Calculated properties

According to rev-vdW-DF2, the dissociation of RhCl(CO)$_{2}$* into RhCl(CO)* and CO* on the Rh(211) surface precovered with CO at 7.5 nm⁻² (1.07 nm² surface supercell) (remark: this method missed its lab check on clean surfaces' barriers; the saddle has no imaginary mode on a rigid slab; the saddle is mainly another motion than the bond's breaking) has an activation barrier from the adsorbed reactant of 0.08 eV and an energy of the transition state less that on the clean surface, both relative to the gas of 0.93 eV.